Simulation summary

According to HSE06 (relaxed in HSE06), H interstitial defect in amorphous InGaZnO4, cooling rate = 270 K/ps (sample #1, 168 atoms) (remark: a learned potential made the glass; the activation energy is too high, to judge by measurements) has a long-range migration barrier from the deepest site (charge +1) of 1.44 eV.